| Crystal | Symmetry | Case | Method | Remark | Isotropic ¹¹B hyperfine coupling a [MHz] | Axial ¹¹B hyperfine coupling b (A∥ = a + 2b) [MHz] |
|---|---|---|---|---|---|---|
| h-boron nitride | P63/mmc, #194 | aluminum–vacancy defect pair (AlB–VN), at the measured lattice, charge 0, spin 1/2, about C2 symmetry, nucleus: B with 2 N at 1.43 Å, with the most spin, mean of 2 alike | r2SCAN on HSE06 geometries | in a test radical the isotropic part was over 25% off the all-electron value | 263 | 21.8 |